We ran r²SCAN on Pt4NiPd3Si4 [I-42m] and found that its density of electronic states g(E) within roughly 0.4 eV on either side of the Fermi level is 0.164 states/eV per atom, its highest Gamma-point phonon wavenumber of the calculated cell is 462.4 1/cm and its alloy formation enthalpy from the P4/nmm parent compounds PtNiSi and PtPdSi is 10.35 meV per atom.